First-principles data

Within DD-PBE0 on HSE06 geometries, a complex of substitutional Sn on the Hf site and substitutional Sn on the Hf site in m-HfO$_2$ (charge -1, spin 1/2, about C1 symmetry) (remark: this charge is never the stable one) is found to have a N↑ − N↓ summed over all Hf atoms of 0.07 electrons, a N↑ − N↓ summed over all O atoms of 0.52 electrons and a N↑ − N↓ summed over all Sn atoms of 0.41 electrons.